Calculated properties

At the DFT (PBE) level, cubic ceria (remark: doubtful: it includes the strain energy of another functional's geometry) shows a total energy with respect to the anatase phase of -123.0 meV/atom.